Simulation summary

AlInGaBSbAs3 (Pm)
functional: TASK
mean electron effective mass: 0.18 electron masses

CdZnIn₄O₈ (R3m), (0001) plane strained biaxially by +0.8%
functional: hybrid DFT (HSE06)
computed smallest direct gap: 2.074 eV
energy relative to the unstrained cell: 1.408 meV/atom
mean in-plane stress, positive in tension: 2.119 GPa

ZnBe₄SSe₄ (I4̄m2)
functional: DFT (r2SCAN)
formation energy: -0.9 eV per atom

Rb₂SrCdCl₆ (Fm3̄m)
functional: optB88-vdW
mean electron effective mass: 0.39 electron masses